Simulation summary

* CaGd2O4 [Fd-3m], neutral Gd vacancy, 28-atom cell: r²SCAN net spin magnetisation per cell 46 μB, largest atomic spin magnetic moment 6.905 μB
* Li₄CuBr₅ [R3m, #160], Se_{Br} (site 3 of 5), substitution level 1/15: BLYP (remark: doubtful: it includes the strain energy of another functional's geometry) substitution energy E_sub 0.90 eV
* HfZr₃N₂ [P3̄m1, #164], neutral Zrᵢ, 36-atom host supercell: HSE density of states within about 0.4 eV of the Fermi energy 0.445 states/eV per atom
* (110)-oriented MgRuIn₂ surface [Cmcm, #63], 9.7 Å thick film: HSE12s (remark: doubtful: it includes the strain energy of another functional's geometry) γ_surf 1.34 J/m2
* In3GaAl3N7 [Cm], neutral N interstitial, 42-atom cell: PBEsol+D3 net spin magnetisation per cell 1.001 μB, largest atomic spin magnetic moment 0.148 μB
* Fe₃CoNi₈ [Cmmm, #65]: r²SCAN a 4.951 Å, b 14.86 Å, cell length c 3.542 Å
* V₃CoNi₂Si₃ [P3m1, #156]: r2SCAN+rVV10 density of states within about 0.2 eV of the Fermi energy 0.780 states/eV per atom
* Ta5Mn4Fe [P4/mmm], (101) surface, 8.9 Å film: r²SCAN average nearest-neighbor distance 2.619 Å, film thickness measured between the outermost atomic centers 8.852 Å, shortest nearest-neighbor distance 2.514 Å
* Al₄SbTe₃ [I4/mmm, #139]: r²SCAN cell volume per atom 24.5 Å³ per atom
* (001)-oriented TaCu surface [P4/nmm, #129], 15.1 Å thick film: HSE03 work function Φ 5.19 eV
* (110)-oriented WNi₃Zn₂ surface [P4/mmm, #123], 5.6 Å thick film: HSE calculated E_gap 0.00 eV
* (001)-oriented MoCoGe surface [Pnma, #62], 3.5 Å thick film: HSE (remark: doubtful) work function Φ 4.49 eV
* Ba₅Al₅Si [P6̄m2, #187], neutral Va_{Ba} (16-fold site), 44-atom host supercell: HSE12s density of states within about 0.4 eV of the Fermi energy 0.450 states/eV per atom
* TiMnIrZn [F4̄3m, #216]: r2SCAN+rVV10 formation enthalpy -0.53 eV/atom
* CaMgPt₂Al, slab cut parallel to the (100) plane, t ≈ 10 Å, outermost Al atoms replaced with Zn: vdW-DF3-opt1 work function Φ 3.85 eV
* W₅Ta₄ [I4/mmm, #139]: MACE-MPA-0 (machine-learned potential) cell volume per atom 16.9 Å³ per atom
* (101̄1)-oriented tungsten diboride surface [R3̄m, #166], 12.3 Å thick film: HSE (remark: doubtful: it includes the strain energy of another functional's geometry) γ_surf 3.05 J/m2
* La4Pt3Zn [Pmm2]: r²SCAN a 4.013 Å, b 4.595 Å, cell length c 11.22 Å
* Zr₂Pd₂Ag₂InAl [P4̄m2, #115], neutral Va_{Ag}, 32-atom simulation cell, with respect to the elemental phases: r²SCAN formation energy E_f 0.15 eV
* (100)-oriented TiRh₅Zn₂ surface [I4/mmm, #139], 7.8 Å thick film: r²SCAN density of states within about 0.2 eV of the Fermi energy 0.762 states/eV per atom
* Ge [P43212], (100) surface, 5.9 Å film, hydrogen-capped: LAK ionization potential 5.37 eV
* Al₇SiP₆As₂ [Imm2, #44], middle impurity pair: LAK (remark: doubtful: it includes the strain energy of another functional's geometry) defect pairing energy (negative when pairing is favourable) -0.030 eV
* (010)-oriented CdZn₃S₃Se surface [Cm, #8], 3.9 Å thick film: LDA electron affinity 3.60 eV
* Ir₃Ni [P4/mmm, #123]: r2SCAN+rVV10 calculated E_gap 0.00 eV